Calculated properties

Compound & Space group & System & Theory & Remark & Result \\
\hline
Ti$_4$Si$_3$Ge & Fmmm & under uniaxial strain of +2.4% in the [001] direction & DFT (PBEsol) & - & density of states within about 0.2 eV of the Fermi level 0.613 states/eV per atom; energy relative to the unstrained cell 2.493 meV/atom; uniaxial stress, positive in tension 2.239 GPa \\
CoNiGeSi & P2$_1$ & +3% (010) biaxial strain & RPBE & - & density of states within about 0.2 eV of the Fermi level 0.479 states/eV per atom \\
AgAlTe2 & R3m & - & rev-vdW-DF2 & - & density of states within about 0.2 eV of the Fermi level 0.418 states/eV per atom; mean Fermi velocity 6.122 10⁵ m/s \\
Ge$_2$SbGaTe$_5$ & P3m1 & -0.75% (0001) biaxial strain & rev-vdW-DF2 & - & density of states within about 0.2 eV of the Fermi level 0.317 states/eV per atom; energy relative to the unstrained cell 0.753 meV/atom; mean in-plane stress, positive in tension -0.548 GPa \\
TiCoGa$_5$ & P4/mmm & +2% strain along [001], no Poisson relaxation & DFT (PBEsol) & - & density of states within about 0.2 eV of the Fermi level 0.421 states/eV per atom \\
Pb$_2$NbZrO$_6$ & Fm$\bar{3}$m & - & DFT (PBE) & - & density of states within about 0.2 eV of the Fermi level 0.405 states/eV per atom \\
face-centered cubic columbium & - & - & DFT (PBEsol) & - & density of states within about 0.2 eV of the Fermi level 1.470 states/eV per atom; mean Fermi velocity 5.226 10⁵ m/s \\
MnS & P63/mmc & - & DFT (PBE) & doubtful & density of states within about 0.2 eV of the Fermi level 0.084 states/eV per atom \\
WZrS3Se & P3m1 & at 6 GPa & DFT (PBEsol) & - & density of states within about 0.2 eV of the Fermi level 0.278 states/eV per atom \\
Ge2Al2S5 & - & sheet & DFT (PBEsol) & - & density of states within about 0.2 eV of the Fermi level 0.045 states/eV per atom \\
cubic Laves phase CaPd$_2$ & - & at p = 12 GPa & DFT (PBEsol) & - & density of states within about 0.2 eV of the Fermi level 0.561 states/eV per atom \\
InGaSe2 & P4/mmm & - & DFT (PBE) & - & density of states within about 0.2 eV of the Fermi level 0.387 states/eV per atom \\
FePt$_2$Ni & P4/mmm & under uniaxial strain of +2% in the [001] direction & MS2 & - & density of states within about 0.2 eV of the Fermi level 0.630 states/eV per atom; mean Fermi velocity 4.330 10⁵ m/s; spin polarisation near the Fermi level -54.23 %; largest spin moment on one atom 3.298 μB \\
V3Se4 & C2/m & - & DFT-LDA & - & density of states within about 0.2 eV of the Fermi level 0.538 states/eV per atom; spin polarisation near the Fermi level 12.26 %; largest spin moment on one atom 1.712 μB \\
Bi & Im-3m & - & DFT (PBEsol) & - & density of states within about 0.2 eV of the Fermi level 0.643 states/eV per atom; mean Fermi velocity 13.74 10⁵ m/s; energy relative to the Pmma structure 51.91 meV/atom \\
ZrMoN$_2$ & R$\bar{3}$m & - & DFT (PBE) & - & density of states within about 0.2 eV of the Fermi level 0.546 states/eV per atom; mean Fermi velocity 4.751 10⁵ m/s \\